With r2SCAN, we obtain for Ir3RuSi2 (space group Pmc2_1) a colour CIELAB (L*) of 78, a colour CIELAB (a*) of 0.00, a colour CIELAB (b*) of 1 and a colour CIELAB (C*) of 1.
Calculations on SrPdGa (space group Pbcm) with r2SCAN yield a colour CIELAB (L*) of 83, a colour CIELAB (a*) of -2, a colour CIELAB (b*) of 5 and a colour CIELAB (C*) of 5.